hafnon (HfSiO4), V_O-V_Si associate; DFT (r2SCAN) (remark: v_O–v_Si(+2) can rearrange into a lower defect; the host may rearrange around v_O–v_Si(+2); the host may rearrange around v_O–v_Si(+1); v_O–v_Si can rearrange into a lower defect); transition level above valence band (+2/+1) 0.59 eV